First-principles data

h-BN in P63/mmc, No. 194, C_{N}–Si_{B} complex, at the measured lattice, charge +1, spin 1/2, about Cs symmetry, nucleus: B with 3 N at 1.44 to 1.46 Å, 2.79 Å from the atom with the most spin | r2SCAN on HSE06 geometries (remark: in a test radical the isotropic part was over 25% off the all-electron value) | isotropic ¹¹B hyperfine coupling a -1.95 MHz | axial ¹¹B hyperfine coupling b (A∥ = a + 2b) 0.56 MHz